Calculated properties

1. (10-14)-oriented ilmenite-type nickel titanium trioxide surface, on: cation: r2SCAN+U CO adsorption energy (ΔE_ads) at a cationic metal or metalloid center -0.64 eV
2. Au2Cd2O7 (space group No. 74): r2SCAN meta-GGA bulk modulus B 169 GPa
3. Al2CuLiS4 (space group No. 36): r2SCAN meta-GGA average volume per atom 18.9 Å3/atom
4. Sc2TeS (space group No. 166): r2SCAN meta-GGA net magnetization 0.00 μB per atom